Task: estimate the r2SCAN result for trigonal AlRhIrO6 (No. 163).
Answer: net magnetic moment 0.32 μB/atom

Task: estimate the r2SCAN result for monoclinic Na2BiCrSe4 (No. 10).
Answer: net magnetic moment 0.00 μB/atom

Q: What does r2SCAN give for LiCe2NiS5 (Cmc21)?
A: The net magnetic moment is 0.00 μB/atom.

Q: What does r2SCAN+U give for monoclinic VAs3O9 (No. 9)?
A: The net magnetic moment is 0.00 μB/atom.